DFT results

r2SCAN+rVV10 predicts that Ca-doped polar orthorhombic ZrO2 (Pca2₁) with Ca on 6.25% of cation sites and charge-compensating vacancies on 3.12% of O sites (epitaxial constraint: polar phase (001), biaxial strain -2%, orientation of lowest energy for this phase, 1 SQS, Zr30Ca2O62) has an average AIM (Bader) charge of Ca of 1.59 e, an average AIM (Bader) charge of Zr of 2.68 e and an average AIM (Bader) charge of O of -1.35 e.